First-principles data

non-crystalline In–Ga–Zn oxide with [In]:[Ga]:[Zn] = 2:1:2, O atom (bonded to 2 In, 1 Ga and 1 Zn; 3.90 Å from the defect) at an O vacancy holding two H (charge +2; as one H on metal and a hydroxyl; the missing O was bonded to 2 In and 1 Zn; nearest metals In at 1.8 Å, Zn at 2.5 Å, Zn at 2.7 Å, In at 2.8 Å and Zn at 3.2 Å); HSE06 on r2SCAN geometries (remark: such values missed their lab check; a learned potential made the glass; the structure isn't a minimum in HSE06; includes a lasting rearrangement of the glass); ¹⁷O QCC (C_Q) -1.54 MHz
amorphous In-Ga oxide (In:Ga = 2:1), O atom (bonded to 2 In and 1 Ga; 3.05 Å from the defect) at an O vacancy holding two H (charge +2; as one H on metal and a hydroxyl; the missing O was bonded to 2 In and 2 Ga; nearest metals Ga at 1.9 Å, In at 2.2 Å, In at 2.3 Å, Ga at 3.3 Å and Ga at 3.5 Å); LAK on r2SCAN geometries (remark: such values missed their lab check; a learned potential made the glass); ¹⁷O QCC (C_Q) -4.13 MHz
amorphous In-Ga-Zn oxide (In:Ga:Zn = 10:1:1), O atom (bonded to 3 In and 1 Zn; 3.96 Å from the defect) at interstitial H (charge -1; as a hydroxyl; nearest metals Ga at 2.7 Å, Zn at 2.7 Å, In at 2.8 Å, In at 3.0 Å and In at 3.2 Å); LAK on r2SCAN geometries (remark: such values missed their lab check; a learned potential made the glass; it may ionize in a larger cell; metals trap two of the electrons, and in HSE06 such forms are almost never as stable as charge +1; includes a lasting rearrangement of the glass); ¹⁷O QCC (C_Q) -1.26 MHz
non-crystalline In–Ga–Zn oxide with [In]:[Ga]:[Zn] = 2:3:1, O atom (bonded to 3 Ga; 3.62 Å from the defect) at an O vacancy holding one H (charge -1; as H on metal; the missing O was bonded to 2 In and 2 Ga; nearest metals Ga at 1.8 Å, In at 2.4 Å, Ga at 2.5 Å, In at 3.1 Å and In at 3.3 Å); DFT (r2SCAN) (remark: such values missed their lab check; a learned potential made the glass; it may ionize in a larger cell; metals trap two of the electrons, and in HSE06 such forms are almost never as stable as charge +1); ¹⁷O QCC (C_Q) 6.14 MHz; quadrupolar asymmetry parameter ηQ 0.06